Computed values

At the hybrid DFT (HSE06) level, a (010)-oriented surface of Co4PdNi [Amm2] (slab thickness = 6.4 Å) shows a work function Φ of 4.22 eV.
According to DFT-PBEsol, a (110)-oriented surface of HfTa2Mn3 [P4/mmm] (slab thickness = 6.5 Å) has a work function Φ of 4.60 eV.